Computed values

Formula  Space group  System  Theory  Remark  Result  measured
Mg2Zn2S3Se  P3m1  (11-20) surface, 3.9 Å film  DFT (PBEsol)  -  electron affinity 3.22 eV  -
HfTaSe4  P2/m, #10  -  DFT (PBEsol)  -  N(E) within ~0.2 eV of EF 0.350 states/eV per atom  -
ferric chloride (FeCl3)  -  Hf_Fe center in a sheet, sublattice concentration 1/8  DFT (PBE)  doubtful: the moment doesn't fit the electron count, so bands are partly filled on this k-mesh  M_tot per cell 5.038 μB; maximum site-projected spin moment 3.778 μB  -
vanadium dioxide (VO2)  -  (100) thin film, approximately 9 Å thick, with Se on the outermost O sites  DFT (PBE)  -  N(E) within ~0.2 eV of EF 0.465 states/eV per atom; spin polarisation of the electronic states near the Fermi level 72.80 %; maximum site-projected spin moment 1.063 μB  -
Ti5Ga4  P63/mcm, #193  In_Ga center (9-fold site), sublattice concentration 1/16  PET-MAD-S 1.6 (machine-learned potential)  -  energy of substitution 0.66 eV  -
HfZrTa4Nb6N12  Cm, #8  -  SevenNet-l3i5 (machine-learned potential)  -  formation energy per atom -1.20 eV per atom  -
ordered Sc0.5In0.5N  R-3m, #166  (11-20) surface, 9.8 Å thick film  DFT (PBEsol)  -  ionization energy 4.27 eV  -
NbSeSBr2  C2/m, #12  two-dimensional crystal, 1-layer-thick film  PBE+D3(BJ)  -  electron affinity 4.37 eV  -
indium antimonide (InSb)  Pa-3, #205  (001) surface, 11.9 Å thick film  DFT (PBE)  doubtful: it includes the strain energy of another functional's geometry  surface energy γ 0.28 J/m²  -
CuZn2GaSe4  R3m, #160  at a (0001) biaxial strain of +1%, indices referred to the ordered structure's axes  PBEsol+D3(BJ)  -  N(E) within ~0.4 eV of EF 0.210 states/eV per atom  -
cubic perovskite KMnF3  Pm-3m  Cu substituting for Mn, 1 in 8  DFT (PBEsol)  -  a-axis lattice constant 4.159 Å; average distance from the impurity site to the 6 nearest atoms 2.117 Å; atomic volume change ΔΩ/Ω0 -1.641 %  -
VSnS4  P2/m, #10  -  r2SCAN meta-GGA  -  net magnetic moment μ 0.17 μ_B/atom  -
Bi2InSbTe6  -  two-dimensional crystal  DFT (PBEsol)  doubtful  ionization energy 5.35 eV  -
ordered Na0.5Li0.5Cl  P4/mmm, #123  -  DFT (PBEsol)  -  isotropic shear modulus μ (Hill approximation) 18.73 GPa; modulus of elasticity (Hill average) 46.80 GPa; elastic constant C11 54.85 GPa; elastic constant C12 23.27 GPa; elastic constant C13 14.97 GPa  -
C54 TiGe2  Fddd  -  r2SCAN meta-GGA  -  N(E) within ~0.2 eV of EF 0.331 states/eV per atom  -
KBBF (KBe2BO3F2)  -  V_Be^× center, 36 atoms per supercell, pure elements as reference  DFT (PBEsol)  doubtful: it includes the strain energy of another functional's geometry  E_form 10.05 eV  -
RuPt  R-3m  Ag substituting for Ru, under +1% of biaxial strain in the (0001) plane ({111} on the underlying cubic axes), 1 in 16  r2SCAN meta-GGA  doubtful: it includes the strain energy of another functional's geometry  energy of substitution 0.34 eV  -
LiAlCo4Se8  F-43m, #216  -  HSE06 hybrid DFT  -  theoretical largest Eg near the Fermi energy 1.185 eV; theoretical energy gap between occupied and unoccupied states 1.185 eV  -
MnSbS2Br  C2/m, #12  (010) surface, 3.8 Å thick film  DFT (PBE)  -  maximum site-projected spin moment 4.617 μB  -
rock-salt TiN  Fm-3m  (110) surface, 7.5 Å film  BLYP  -  E_vac − EF 2.92 eV  TiN (Fm-3m): work function 3.74 eV (approximate value)
HfZrC2  P4/mmm  O substituting for C (next to 2 Hf and 4 Zr), 6.25% O  revTPSS  -  N(E) within ~0.4 eV of EF 0.175 states/eV per atom  -
In3Se2S  Cm  sheet, 1 layer  r2SCAN+D3(BJ)  doubtful  electron affinity 4.29 eV  -
Hf2ZrCN2  Imm2, #44  -  DFT (PBE)  -  N(E) within ~0.2 eV of EF 0.257 states/eV per atom  -
ordered AlP0.2As0.8  Cm, #8  (010) surface, 6.0 Å thick film  DFT (PBEsol)  -  ionization energy 5.43 eV  -
CoNiSe4  P2/m, #10  (110) surface, 5.8 Å thick film  DFT (PBEsol)  -  surface energy γ 0.45 J/m²  -
TiNiSi  F-43m, #216  -  DFT (PBE)  -  electron effective mass 0.89 m_0  -
M-type lutetium tantalate  C2/c, #15  (010) surface, 10.9 Å thick film  DFT (PBE)  -  theoretical VBM–CBM gap 3.62 eV  -
HfGeSi4N8  Pm, #6  -  MACE-MPA-0+D3(BJ) (machine-learned potential)  -  formation energy per atom -1.06 eV per atom  -
ordered Sn0.5Ge0.5O2  P-421m, #113  (001) surface, 6.1 Å thick film  rigid-ion Morse (force field)  -  surface energy γ 1.76 J/m²  -
TiNiGe  Pnma, #62  (100) surface, 9.2 Å thick film  DFT (PBE)  -  E_vac − EF 2.98 eV  -
NiSb2O4  P42/mbc, #135  V_Ni^× center, calculated in a cell of 28 atoms  r2SCAN+rVV10  not the ground state  M_tot per cell 4 μB; maximum site-projected spin moment 1.600 μB  -
InAl2P3  Imm2, #44  (010) surface, 5.9 Å thick film  DFT (PBEsol)  -  mean distance to the closest neighbouring atom 2.379 Å; distance between the top and bottom atomic planes of the slab 4.545 Å; minimum interatomic distance 2.345 Å  -